First-principles data

ilmenite CdSnO3 in R-3, rhombohedral, point defect Lu_Cd, site fraction 1/8; HSE06 hybrid DFT; calculated widest gap near the Fermi level: 2.702 eV; calculated gap between filled and empty levels: 0.000 eV; vs measured: undoped CdSnO3 (ilmenite, R-3): band gap 3.07 eV
monoclinic InGa5P5As in Cm, monoclinic, point defect P_Ga^× (site 2 of 5), 36 atoms/cell; r2SCAN meta-GGA; calculated widest gap near the Fermi level: 0.249 eV; calculated gap between filled and empty levels: 0.000 eV